## Sc3AlO in Cmmm
r²SCAN results
average interband dielectric loss factor ε″ over the 800–2500 nm band: 26

## AlFeV2 in I4/mmm, tetragonal
r²SCAN results
average interband dielectric loss factor ε″ over the 800–2500 nm band: 40

## ordered Ti3Ga0.5Al0.5 in P-6m2, hexagonal
r²SCAN results
average interband dielectric loss factor ε″ over the 800–2500 nm band: 48

## MgZrCuZn in F-43m
r²SCAN results
average interband dielectric loss factor ε″ over the 800–2500 nm band: 20

## Ru2Sm3Ge2 in Pbcm, orthorhombic
r²SCAN results
average interband dielectric loss factor ε″ over the 800–2500 nm band: 37

## TaNiP in P21/m
r²SCAN results
average interband dielectric loss factor ε″ over the 800–2500 nm band: 39

## CuZr4Si4 in C2/m, monoclinic
r²SCAN results
average interband dielectric loss factor ε″ over the 800–2500 nm band: 30

## In2Ti3HfC2 in P3m1, trigonal
r²SCAN results
average interband dielectric loss factor ε″ over the 800–2500 nm band: 24

## Cu4Y3Si4 in Immm, orthorhombic
r²SCAN results
average interband dielectric loss factor ε″ over the 800–2500 nm band: 18

## BiLa7Sb2N2 in I4/mmm, tetragonal
r²SCAN+rVV10 results
average interband dielectric loss factor ε″ over the 800–2500 nm band: 23

## Ni7Mg3As4 in C2/m, monoclinic
r²SCAN results
average interband dielectric loss factor ε″ over the 800–2500 nm band: 36

## Al3Ga2Zr in C2/c, monoclinic
r²SCAN results
average interband dielectric loss factor ε″ over the 800–2500 nm band: 56

## Hf2Hg in I4/mmm
r²SCAN results
average interband dielectric loss factor ε″ over the 800–2500 nm band: 14

## IrPd2Te2 in Ibam, orthorhombic
r²SCAN results
average interband dielectric loss factor ε″ over the 800–2500 nm band: 29

## Ga2Ir7La3 in R-3m, rhombohedral
r²SCAN results
average interband dielectric loss factor ε″ over the 800–2500 nm band: 55

## AlAu6Ca in P4/mmm, tetragonal
r²SCAN results
average interband dielectric loss factor ε″ over the 800–2500 nm band: 49

## PdLa3C in C2/m, monoclinic
r²SCAN results
average interband dielectric loss factor ε″ over the 800–2500 nm band: 28

## BiInCa2Sb in P2_1/m, monoclinic
r²SCAN+rVV10 results
average interband dielectric loss factor ε″ over the 800–2500 nm band: 16

## Pt2RhGe4 in C2/m, monoclinic
r²SCAN results
average interband dielectric loss factor ε″ over the 800–2500 nm band: 30

## Ga3Ca3Si2 in Cmcm, orthorhombic
r²SCAN results
average interband dielectric loss factor ε″ over the 800–2500 nm band: 19

## SrAgSn2 in Cmcm
r²SCAN results
average interband dielectric loss factor ε″ over the 800–2500 nm band: 27

## Al3Au2IrZrHf2 in Amm2, orthorhombic
r²SCAN results
average interband dielectric loss factor ε″ over the 800–2500 nm band: 30

## triclinic Al11Mn4
r²SCAN results
average interband dielectric loss factor ε″ over the 800–2500 nm band: 28

## GaIrNiTa in I-4m2, tetragonal
r²SCAN results
average interband dielectric loss factor ε″ over the 800–2500 nm band: 21